First-principles data

1. PdGe2 [Fm-3m]: r2SCAN volume 18.1 Å³ per atom